First-principles data

* HfAl<sub>2</sub>F<sub>8</sub> (C2/m), under biaxial strain of +2% in the (010) plane, other dimensions fixed: GW (G0W0 from HSE06) calculated band gap 6.64 eV
* Te2I (C2/m), +6.75% shear strain between [001] and [010]: GLLB-SC calculated band gap 0.88 eV; vs experimental value: unstrained Te2I (phase not stated): band gap = 0.69 eV (single crystal, thermal gap from conductivity, electrical conductivity vs temperature)
* BaPd<sub>2</sub>Ga (R-3m): rev-vdW-DF2 calculated band gap 0.00 eV
* CdMnOS (Pmmn), magnetic configuration: parallel: HSE06 hybrid DFT calculated band gap 0.00 eV
* MgHg<sub>4</sub>Se<sub>2</sub>Te<sub>3</sub> (I-4m2): DFT-LDA calculated band gap 0.00 eV
* BaNbAs<sub>2</sub> (R-3m): PBEsol+DMFT calculated band gap 0.00 eV
* Mg<sub>2</sub>Zn<sub>4</sub>S<sub>5</sub>Te (P3): evGW0@r2SCAN calculated band gap 3.98 eV
* full-Heusler YPd<sub>2</sub>Sb: HSE06 hybrid DFT calculated band gap 0.00 eV
* Ca<sub>2</sub>ScBiO<sub>6</sub> (Fm-3m): DFT-LDA calculated band gap 2.50 eV
* alpha-V<sub>2</sub>O<sub>5</sub>, +2.25% shear, axes [010] and [001]: HSE06 hybrid DFT (remark: doubtful: it relaxed to a cell whose proportions differ from the given one's by over 8%) calculated band gap 3.65 eV; vs experimental value: unstrained V2O5 (Pmmn): band gap = 2.2 eV
* Li<sub>2</sub>CdTe<sub>2</sub> (P2<sub>1</sub>/m), under 1.5 GPa pressure: BLYP calculated band gap 0.74 eV
* K7Au5Sb4O16 (P2), on the lattice of K7Ag5Sb4O16: GGA-PBEsol calculated band gap 0.97 eV
* Hg<sub>3</sub>Zn<sub>3</sub>Se<sub>4</sub>Te<sub>2</sub> (P3m1): HSE06 hybrid DFT calculated band gap 0.56 eV
* Pb2ZrSnO6 (Pmm2), +2% biaxial strain in the (001) plane, other dimensions held: WC calculated band gap 2.25 eV
* U<sub>2</sub>Mo (I4/mmm): PBEsol+D3(BJ)-ATM+SOC calculated band gap 0.00 eV
* SrCoZnGa<sub>2</sub> (P4/mmm): HSE03 calculated band gap 0.00 eV